Calculated properties

Compound & Symmetry & Functional & Result \\
\hline
MgFeCrO4 & P4122 & r2SCAN+U & field gradient Vzz (Mg) 0.042 ×10²¹ V/m²; field gradient's asymmetry (Mg) 0.72; quadrupole coupling size (Mg) 0.203 MHz; highest NQR line (Mg) 0.056 MHz; field gradient Vzz (Fe) -1.43 ×10²¹ V/m²; field gradient's asymmetry (Fe) 0.26 \\
NpSrLi₂Cl₈ & P2/m & r2SCAN+rVV10 & net moment 0.25 μB/atom \\
RhNi₄Sc₅ & P4/mmm & DFT (r2SCAN) & states at the Fermi level 0.57 per eV per atom \\
Al₂Cu₃Ba & Cmcm & DFT (r2SCAN) & quadrupole coupling size (Al) 2.76 MHz; highest NQR line (Al) 0.813 MHz \\
ScMgCa₂Se₄ & P2/m & DFT (r2SCAN) & unscreened plasma energy of free electrons 2.89 eV; least unscreened plasma energy over polarisations 2.63 eV; lowest plasmon 1.28 eV; width of clear window above plasmon 0.11 eV; sunlight absorbed by an opaque piece 75 %; daylight through a 10 nm film 88 % \\
LuPt2Si2 & I4/mmm & DFT (r2SCAN) & permittivity at 633 nm (ε1) -4.0; permittivity at 633 nm (ε2) 13 \\
C₁₄H₁₂Br₂O₂ & P1̄ & r2SCAN+rVV10 shifted to the HSE06 gap & refractive index at long wavelengths 1.88; electronic permittivity 3.54; refractive index at 589 nm 1.96; birefringence at long wavelengths 0.468; birefringence at 589 nm 0.568; Abbe number 13 \\
Sn₄Mg₂Sr₃ & C2/m & DFT (r2SCAN) & states at Fermi level with spin-orbit coupling 0.22 per eV per atom \\
Sc₅Sb₄S & I4/mmm & DFT (r2SCAN) & electrons per atom (filled shells, Sc 3d) 1.8; band centre from the Fermi level (filled shells, Sc 3d) -2.62 eV; electrons per atom (filled shells, Sb 5s) 1.6; band centre from the Fermi level (filled shells, Sb 5s) -9.67 eV; electrons per atom (filled shells, Sb 5p) 4.0; band centre from the Fermi level (filled shells, Sb 5p) -2.79 eV \\
ordered Mg₀.₅Zn₀.₅F₂ & C2/m & r2SCAN+rVV10 shifted to the HSE06 gap & onset of direct absorption at 1 per μm 8.22 eV; theoretical onset above band gap 0.85 eV; onset of direct absorption at 10 per μm 9.07 eV; direct absorption at 589 nm 0.00 per μm; efficiency of an ideal solar cell 0.5 μm thick by direct absorption 0.0 % \\
PbSeBr₆ & R3̄ & r2SCAN+rVV10 shifted to the HSE06 gap & refractive index at long wavelengths 2.74; electronic permittivity 7.52; refractive index at 589 nm 3.41; birefringence at long wavelengths 0.029; birefringence at 589 nm 0.116; onset of direct absorption at 1 per μm 1.96 eV \\
BaHfS3 & C2/m & r2SCAN+rVV10 & mean electron mass 0.34 m_e \\
Zn₃Ca₄F₁₄ & P6̄2m & DFT (r2SCAN) & electron mass (in the ab plane) 0.56 m_e; electron mass (along c) 0.67 m_e \\
GaZnPtBa & R3m & DFT (r2SCAN) & states at Fermi level with spin-orbit coupling 0.42 per eV per atom \\
Sn₄PtY & Cmcm & DFT (r2SCAN) & absorption of a small sphere in water (400 to 700 nm) 12 μm²/μm³; absorption of a small sphere in water (700 to 1350 nm) 3.7 μm²/μm³ \\
Sr₁₂P₅N₂ & C2/m & r2SCAN+rVV10 & states at the Fermi level per eV per atom of its element (Sr 4d) 0.20; states at the Fermi level per eV per atom of its element (P 3p) 0.076; states at the Fermi level per eV per atom of its element (N 2p) 0.032 \\